At the DFT-r2SCAN level, an O atom (bonded to 2 In and 1 Ga at 1.84 to 2.18 Å) in amorphous In-Ga-Zn oxide (In:Ga:Zn = 2:3:1) (defect-free, quenched sample 8) (remark: such values missed their lab check; a learned potential made the glass) shows a ¹⁷O C_Q of 4.80 MHz and an asymmetry parameter of the nuclear quadrupole interaction of 0.80.
According to DD-PBE0 on HSE06 geometries, the Kᵢ–B_Si pair in quartz (SiO₂) (P3₂21) (charge +1, spin 1/2, about C1 symmetry, nucleus: Si with 4 O at 1.59 to 1.65 Å, 1.65 Å from the atom with the most spin) (remark: the isotropic part lacks core polarization) has a ²⁹Si a_iso of 36.9 MHz and a ²⁹Si dipolar hyperfine coupling T (A∥ = a_iso + 2T) of -0.77 MHz.
At the r²SCAN on HSE06 geometries level, the C_Si–B_Si pair in 4H-SiC (P6₃mc) (4H polytype, charge 0, spin 1/2, on the quasi-cubic site of Si and the quasi-cubic site of Si, about C1 symmetry, nucleus: C with 1 C at 1.67 Å and 3 Si at 1.92 to 1.94 Å, 2.53 Å from the atom with the most spin) (remark: in a test radical the isotropic part was over 25% off the all-electron value) shows a carbon-13 contact hyperfine coupling of 53.3 MHz and an axial component b of the carbon-13 hyperfine tensor (A∥ = a + 2b) of 5.93 MHz.
At the rev-vdW-DF2//r²SCAN+rVV10 level, the etch step (*Ge)2GeF2 + F(g) → (*Ge)GeF3 + *Ge• (F• breaking the Ge-Ge back bond; once the site has reacted with 1 HF) on Ge(100)-(2×1):H with one H on each dimer atom (1.28 nm^2 surface supercell) (remark: r2SCAN+rVV10 missed its lab check on barriers; a barrierless path may exist; its electronic state is in doubt; semilocal DFT tends to lower or remove radicals' barriers; the saddle covers only part of the step; the saddle may be that of another motion) shows an activation barrier relative to the initial state of 0.13 eV, a ΔETS (relative to the separated reactants) of -3.17 eV and an activation energy of the reverse reaction, measured from an intermediate of 0.45 eV.
According to B3LYP-D4/C-PCM, the first transition state in the aqueous cleavage of the Si-O bond of Si(CH3)2(OH)-OSi(OH)3 (a cluster model of a low-k organosilicate) by HF2⁻ with NH4⁺ (3 further explicit waters, etchant at 1 mol/L, its parts already together, associative path; at this point: Si-F forms) has an internuclear distance of the scissile Si–O bond to the leaving group of 1.649 Å, an abs(ν_imag) of 127 cm-1, a length of the partially formed Si-F bond of 2.248 Å and a forming bond–leaving group bond angle of 82 deg.
At the DFT-r2SCAN level, P42/nmc tetragonal Hf₀.₂₅Zr₀.₇₅O₂, Sr on 6.25% of cation sites, compensating O vacancies on 3.12% of O sites (no applied stress, one SQS realization with cell contents Zr₂₃Hf₇Sr₂O₆₂) (remark: not checked against measurements; the tetragonal cell is distorted, and is tetragonal only on average; nearer to cubic than to tetragonal) shows an ε∞ (mean) of 4.88.
According to r²SCAN-D4//ωB97X-D3(BJ), the gas-phase ion-pair formation e⁻ + Nb(SiMe3)F4 → Nb(SiMe3)F3⁺ (rearranged) + F⁻ + e⁻ (remark: not checked against measurements; a ground state's spin is unsure) has a thermodynamic threshold (T = 0 K) of 9.39 eV.
At the DFT-r2SCAN level, an In atom inserted into amorphous Ni₆₀Nb₄₀ (relaxed from the largest voids, site-averaged) (remark: a learned potential made the glass) shows an atoms-in-molecules (AIM) charge on In in its relaxed site of 0.09 e, an In Bader volume at the local minimum of 16.8 Å3, a local moment on the In atom at its resting site of 0 μ_B and a dNN of In at its relaxed site of 2.47 Å.
At the ωB97M-V/SMD//B3LYP-D4 level, the first intermediate (INT1) of H₃PO₄-promoted hydrolytic Si–N scission in the SiN_x model cluster Si(NH₂)₃-NHSiH₃ in water (3 further explicit waters, etchant at 1 mol/L, associative path; at this point: adduct) shows a WBI of the Si–N bond to the leaving group of 0.78.
According to HISS, Cu_Ga near the a-SiO₂/a-InGaZnO₄ interface (in the amorphous InGaZnO₄, 2.8 Å away from interface 1) (remark: one site in one model; a metastable level in HSE06; includes a wider rearrangement of the stack) has a (0/-1) charge transition level above the VBM of amorphous InGaZnO₄ of 1.22 eV.
According to LDA on r²SCAN+rVV10 geometries, a vacuum-separated ZrO₂ (100) slab containing 4 cation planes and constructed from the antipolar orthorhombic structure (space group Pbca) (hkl relative to a 10.1 Å × 5.3 Å × 5.1 Å cell, unpassivated) (remark: not checked against measurements; it may have no barrier to the lower form; only metastable) has a surface energy γ (mean of both faces) of 1.94 J/m², an energy difference E − Em (m: bulk monoclinic P21/c phase) of 837.3 meV per cation and an absolute value of the vacuum-level discontinuity across the film of 0.00 eV.
At the HSE06 on r²SCAN geometries level, an O atom (bonded to 1 In and 3 Zn at 1.95 to 2.13 Å) in amorphous In-Zn-O with In:Zn = 1:5 (defect-free, melt-quenched sample 5) (remark: such values missed their lab check; a learned potential made the glass) shows a ¹⁷O C_Q of -2.61 MHz.
At the PBE0-D3(BJ)//ωB97X-D3(BJ) level, the gas-phase silylation reaction SiH₂I₂ + Si₂Cl₆ → SiHI₂SiCl₃ + SiHCl₃ (remark: not checked against measurements) shows a H(products) − H(reactants) at 298 K of -10.5 kJ mol⁻¹.
At the r²SCAN+rVV10 level, a free-standing (011) slab of polar orthorhombic (Pca21) HfO₂ with 8 cation layers (c is the polar axis, 3 O exchanged for 2 N, 1× per 37 Å² on each surface) (remark: not checked against measurements) shows an interlayer relaxation between cation layers 1 and 2 relative to the bulk (numbered from the positive polar surface) of -9.1 %, an interlayer relaxation between cation layers 2 and 3 relative to the bulk (numbered from the positive polar surface) of 0.8 %, an interlayer relaxation between cation layers 3 and 4 relative to the bulk (numbered from the positive polar surface) of -4.7 %, an interlayer relaxation between cation layers 4 and 5 relative to the bulk (numbered from the positive polar surface) of 2.9 %, an interlayer relaxation between cation layers 5 and 6 relative to the bulk (numbered from the positive polar surface) of 2.4 % and an interlayer relaxation between cation layers 6 and 7 relative to the bulk (numbered from the positive polar surface) of -2.5 %.
At the r²SCAN+rVV10//rev-vdW-DF2 level, the reaction CH3OH* → CH3O* + H* on Rh(111) precovered with 1.3 acac per nm² (1.57 nm² cell, acac: acetylacetonate) (remark: the same calculation in rev-vdW-DF2 missed its lab check on clean surfaces' barriers; the slab's lower magnetic state isn't used) shows a reaction barrier measured from the adsorbed reactant of 0.98 eV and an Ea of the reverse step, with the products adsorbed apart as the reference of 1.10 eV.
According to DFT-r2SCAN, a Zn atom (neighbours O at 1.96, 2.03, 2.12 and 2.34 Å; H at 1.72 Å; nearest metal Zn at 2.85 Å; 1.72 Å from the defect) at an O vacancy holding two H (charge 0; as two H on metals; the missing O was bonded to 2 In and 1 Zn; nearest metals Zn at 1.9 Å, In at 2.2 Å, In at 2.4 Å, Zn at 3.2 Å and In at 3.4 Å) in amorphous In-Zn-O with In:Zn = 5:1 (remark: such values missed their lab check; a learned potential made the glass; the structure isn't a minimum in HSE06) has a ⁶⁷Zn C_Q of -13.0 MHz and an asymmetry parameter of the nuclear quadrupole interaction of 0.83.
At the DFT-r2SCAN level, Co migration by the interstitial mechanism in Pd2Si (P-62m) shows a cobalt Bader net charge in the minimum-energy state of 0.24 e, a magnetic moment of the cobalt atom in the minimum-energy configuration of 1.86 μ_B, a ΔV_rel (ground state) of 14.0 Å3, a shortest Co-Si distance in the lowest-energy state of 2.36 Å and a shortest Co-Pd distance in the lowest-energy state of 2.49 Å.
At the DFT-r2SCAN level, a Zn atom (bonded to 4 O; 3.31 Å from the defect) at an O vacancy holding two H (charge 0; as two H on metals; the missing O was bonded to 1 Ga and 3 Zn; nearest metals Ga at 1.7 Å, Zn at 2.2 Å, Zn at 2.4 Å, Zn at 2.5 Å and Zn at 3.3 Å) in amorphous Ga-Zn-O with Ga:Zn = 1:2 (remark: such values missed their lab check; a learned potential made the glass; includes a lasting rearrangement of the glass) shows a ⁶⁷Zn C_Q of -13.2 MHz and an asymmetry parameter of the nuclear quadrupole interaction of 0.52.
At the r²SCAN on HSE06 geometries level, Al on Hf's site next to C on O's site in HfZrO4 (Pc) (polar orthorhombic phase, Hf and Zr in alternate (001) planes, charge 0, spin 1/2, on the O site with 2 Hf and 1 Zr at a mean 2.11 Å, about C1 symmetry, nucleus: Zr with 7 O at 2.03 to 2.78 Å and 1 C at 2.31 Å, 2.31 Å from the atom with the most spin) (remark: the isotropic part is numerically unsure by about 3 MHz; the isotropic part lacks core polarization; in a test radical the isotropic part was over 25% off the all-electron value) shows an a_iso(⁹¹Zr) of 14.9 MHz.
At the DFT-r2SCAN level, an O atom (bonded to 1 In, 1 Ga and 1 Zn; to 1 In, 2 Ga and 1 Zn without the defect; 3.73 Å from the defect) at an O vacancy holding two H (charge 0; as two H on metals; the missing O was bonded to 2 Ga and 1 Zn; nearest metals Ga at 1.8 Å, Ga at 2.4 Å, Zn at 2.6 Å, Ga at 3.0 Å and Ga at 3.6 Å) in amorphous multicomponent oxide with In, Ga and Zn cations in a mole ratio of 1:4:1 (remark: not checked against measurements; a learned potential made the glass; includes a lasting rearrangement of the glass; with the core hole its sign may differ) shows an initial-state contribution to the O 1s binding energy shift from the average over O atoms in the defect-free film of 0.15 eV and an initial-state O 1s core-level binding energy shift relative to the same atom in the defect-free structure of 0.23 eV.
According to LAK on r²SCAN geometries, a Ga atom (neighbours O at 1.88, 1.90 and 1.90 Å; H at 2.13 Å; nearest metal Zn at 2.72 Å; 1.7 Å from the defect) with the most spin in its sphere at an O vacancy with one H 2.3 Å away (charge 0; as H on metal; the missing O was bonded to 1 Ga and 2 Zn; the metals nearest to the vacant site are Ga at 1.7 Å, Zn at 1.8 Å, Zn at 2.2 Å, Zn at 2.6 Å and Ga at 3.2 Å) in amorphous multicomponent oxide with In, Ga and Zn cations in a mole ratio of 1:3:6 (remark: not checked against measurements; a learned potential made the glass; the isotropic part lacks core polarization; this form is never the stable one in HSE06) has a ⁶⁹Ga Fermi-contact hyperfine constant of 2396 MHz, a gallium-69 principal hyperfine value of least magnitude of 2325 MHz, an intermediate-magnitude ⁶⁹Ga A-tensor principal component of 2327 MHz and a ⁶⁹Ga hyperfine tensor eigenvalue of greatest magnitude of 2535 MHz.
At the HSE06 ΔSCF on r²SCAN geometries level, the Li_Mg–Ga_Mg pair in rocksalt MgO (charge 0, atom: Li with 6 O at 2.12 to 2.19 Å, part of the defect) (remark: such values missed their lab check, which had only other elements) shows a Li 1s core-level binding energy shift relative to substitutional Li on the Mg site in charge state -1 of 0.40 eV.
At the DFT-r2SCAN level, HfO₂ + 6.25 at.% Y + 6.25 at.% Nb (cation basis), orthorhombic Pbca, antipolar (lattice-matched to the polar phase's (001) plane under +2% biaxial strain, own minimum-energy orientation, cation disorder from a single Hf₂₈Y₂Nb₂O₆₄ SQS) (remark: not checked against measurements) shows a shortest pseudocubic lattice parameter of 4.941 Å, a bpc (apc ≤ bpc ≤ cpc) of 5.143 Å and a largest pseudocubic lattice parameter of 5.363 Å.
According to DFT-HSE06, N on O's site next to Zr on Al's site in alpha-Al2O3 (R-3c) (charge +1, spin 1/2, about C1 symmetry, nucleus: O with 3 Al at 1.85 to 2.01 Å and 1 Zr at 1.97 Å, 4.07 Å from the atom with the most spin) has a ¹⁷O isotropic hyperfine coupling constant of -4.81 MHz, an anisotropic ¹⁷O hyperfine coupling constant b (A∥ = a + 2b) of -3.00 MHz, an eQV_zz/h at the ¹⁷O nucleus of 2.37 MHz, a nuclear quadrupole coupling asymmetry η of 0.81, a spin density integrated over the atom's Voronoi cell of 0.015 electrons and a s-projected spin magnetization within the atom's PAW sphere of 0.001 electrons.